First-principles data

With r2SCAN on r2SCAN+rVV10 geometries, we obtain for a C atom (in C5H7O2; bonded to 3 H and C; one of 2 alike) of reacted acetylacetone (enol) (split into C5H7O2 (on In) and H (on O)) on fluorinated bixbyite In2O3(111), with 3.4 bridging F per nm² (coverage 0.56 per nm²) (remark: other products may be lower) a Bader charge on C in the ground state of -0.07 e, a net Bader charge of the core-ionized carbon atom, core-hole charge included of -1.16 e, a Bader electrons gained by the adsorbate upon core-hole creation (overestimates the charge transfer) of 0.12 and an initial-state C 1s CLS range over like atoms (max − min) of 0.23 eV.

Calculations on a C atom (in a molecule with no bond to the surface; bonded to 3 H and C; one of 2 alike) of intact adsorbed SiH3(NEt2) on α-cristobalite SiO2(101) with 4.9 single silanols per nm² (coverage 0.61 per nm²) with r2SCAN on r2SCAN+rVV10 geometries yield a Bader charge on C in the ground state of 0.00 e, a net Bader charge of the core-ionized carbon atom, core-hole charge included of -1.08 e, a Bader electrons gained by the adsorbate upon core-hole creation (overestimates the charge transfer) of 0.06 and an initial-state C 1s CLS range over like atoms (max − min) of 0.09 eV.

With r2SCAN on r2SCAN+rVV10 geometries, we obtain for a C atom (bonded to O and 2 C; one of 2 alike) of intact adsorbed acetylacetone (enol) on amorphous HfO2 with 6.7 F per nm² (coverage 0.84 per nm²) (remark: one small patch, and a learned potential made the glass; the surface is metastable, as it has a lower form; less sure, as electrons probably drifted into a level that the hole pulls down) a net Bader charge of the core-ionized carbon atom, core-hole charge included of -0.47 e and a Bader electrons gained by the adsorbate upon core-hole creation (overestimates the charge transfer) of 0.20.

Calculations on a C atom (bonded to 3 H and O; one of 4 alike) of intact adsorbed Ti(OMe)4 on uncovered (111) face of copper (coverage = 1.14/nm2) with r2SCAN on r2SCAN+rVV10 geometries yield a Bader charge on C in the ground state of 0.48 e and an initial-state C 1s CLS range over like atoms (max − min) of 0.08 eV.